DFT results

r2SCAN predicts that HgCdC4N4S4 (space group I-4, No. 82) (uniaxial strain ∥ [100]: -3%) has a ρ of 3.174 g/cc, a mean nearest-neighbour (NN) spacing of 1.474 Å, a shortest N–neighbor distance in the first coordination shell of 1.166 Å, a longest N–neighbour distance in the first coordination sphere of 1.166 Å and a mean strain normal to the load axis of 1.304 %. Experiment gives unstrained HgCdC4N4S4 (tetragonal, I-4) a density of 3.254 g/cm³ (X-ray density).
PBEsol gives RbO3Cl (space group R3m, No. 160) (remark: without LO-TO splitting) a highest Γ-point phonon frequency of 899 1/cm.
PET-MAD-S 1.6 (machine-learned potential) predicts that Sn8SSe3Te4 (space group R-3m) has an elastic stiffness constant C44 of 35.63 GPa, a Poisson's ratio (Hill) of 0.274, a longitudinal wave speed cL in a polycrystal of 3.478 km/s, a polycrystalline shear wave velocity of 1.941 km/s and a Debye temperature derived from elastic moduli of 208.1 K.
vdW-DF2 predicts that CsRbLi2HfSe4 (space group P2, No. 3) has a hole effective mass mh* harmonically averaged over directions of 1.091 m0 and a ΔH_mix relative to Cs2Li2HfSe4 (C222) and Rb2Li2HfSe4 (C222) of 2.016 meV/atom.